{"compound": "BaAgSn", "space_group": "C2", "method": "BEEF-vdW", "calculated E_gap [eV]": 0.00}
{"compound": "Sr3ZnGe3Si2", "space_group": "P-62m", "method": "HISS", "calculated E_gap [eV]": 0.00}